{"compound": "chalcopyrite copper aluminum sulfide", "method": "LAK", "formation energy [eV/atom]": -1.01}
{"compound": "thallium tetrathiophosphate", "space_group": "Pnma, No. 62", "experimental value": "band gap = 2.2 eV (from P K emission and absorption edges, error 0.3 eV, X-ray emission and absorption)", "method": "MS2", "calculated band gap [eV]": 2.28}